DFT results

Formula; Space group; Theory; Remark; Result
Sr₂N₃; P1, no. 1; DFT-r2SCAN; -; "density ρ 4.42 g/cm³; decomposition energy ΔE_d (compound minus competing phases) 92 meV atom⁻¹; crystal binding energy relative to isolated atoms 4.16 eV per atom"
Ba2CoSbO6; P63mc; r2SCAN+U; -; magnetization M 0.00 μB/atom
CdBeSiO4; I-4; DFT-r2SCAN; -; density ρ 4.39 g/cm³
Nd₂O₂(CN₂); P-3m1, no. 164; r2SCAN+rVV10; 4f levels left out; calculated direct gap E_g^dir 4.00 eV